First-principles data

compound	space group	case	functional	result
CdHg2Zn2S5	R3m	at 8 GPa	r2SCAN	harmonic average of the effective mass of holes over crystal directions 0.349 mₑ
Y₃Cu₄Ge₄	Immm	+1.5% strain applied along the [001] axis	HSE06	calculated band gap 0.0 eV